Calculated properties

## monoclinic HfO2 (space group P21/c), hydrogen interstitial neighboring strontium at the hafnium position (H_{i}–Sr_{Hf}), total magnetization (μB): 1 for q = 0, 0 for q = -1
DFT-r2SCAN results
remark: one charge is never the lowest (negative U); such energies were too low in their lab check
classical (Franck-Condon) emission energy for radiative electron capture at charge 0: 2.90 eV